DFT results

bare Cu(111) as against amorphous HfO2 with 6.7 × 10¹⁴ OH/cm², initial uptake of HfI4 after the inhibitor bis(dimethylamino)dimethylsilane (100 Pa; a full layer wherever it stays), precursor gas at 10 Pa by transition-state theory on optB88-vdW//r2SCAN+rVV10 (no better than guessing on published processes) (remark: r2SCAN+rVV10 missed its lab check on sticking probabilities; first steps on ideal surfaces, not a film's selectivity; one patch of a glass that a learned potential made; this approach missed its lab check on selectivity; uptake on Cu(111) may be too high; uptake on HfO2 may be too high) → log10(R_Cu(111)/R_HfO2) for uptake at 150 °C 0.0, log10(R_Cu(111)/R_HfO2) for uptake at 250 °C 0.0, log10(R_Cu(111)/R_HfO2) for uptake at 350 °C -0.7